{"compound": "SnGeMoSiO₆", "space_group": "#146", "method": "r²SCAN", "net magnetic moment μ [μB/atom]": 0.20}